DFT results

| Compound | Symmetry | System | Method | Result |
|---|---|---|---|---|
| Ca2Cu6P5 | I4/mmm | -0.8% biaxial strain in the (001) plane | CHGNet 0.3.0 (machine-learned potential) | energy difference ΔE with respect to the unstrained lattice 0.592 meV/atom; mean in-plane stress σ_∥ (positive = tensile) -0.760 GPa |
| Ba2Ag2Zn4GaPb | C2 | -2.4% uniaxial strain along [010] | PET-OMAD-S (machine-learned potential) | energy difference ΔE with respect to the unstrained lattice 1.725 meV/atom; uniaxial stress σ (positive in tension) -1.064 GPa |